formula & symmetry & functional & remark & alloy formation enthalpy from the P2/m parent compounds Bi$_2$Sb$_2$STe$_5$ and Bi$_2$In$_2$STe$_5$ [meV atom⁻¹] \\
\hline
Bi$_2$InSbSTe$_5$ & Pm & r²SCAN+rVV10 & doubtful: it includes the strain energy of another functional's geometry & -10.61 \\